compound  symmetry  experimental value  theory  remark  formation energy [eV/atom]
ZrNbF6  Fm-3m  -  SCAN  doubtful: it includes the strain energy of another functional's geometry  -3.20
Rb2CdPbTe4  P4/nbm  -  MS-B86bl  doubtful: it includes the strain energy of another functional's geometry  -0.59
Fe4PdAl5  P4/mmm  -  WC  doubtful: it includes the strain energy of another functional's geometry  -0.47
CoCuBi  F-43m  -  optPBE-vdW  -  0.60
Y5Cu4Ga  P4/mmm  -  optB88-vdW  doubtful: it includes the strain energy of another functional's geometry  -0.34
ordered Pd2AgZn0.5Hg0.5  P4/mmm  -  HSE06 hybrid DFT  -  -0.35
AgInSe2  R-3m  AgInSe2 (I-42d): formation enthalpy = -241.8 kJ/mol  HSE06 hybrid DFT  -  -0.44
MgIn2Se4 (magnesium indium selenide)  I-4  -  MACE-MPA-0+D3(BJ) (machine-learned potential)  -  -0.75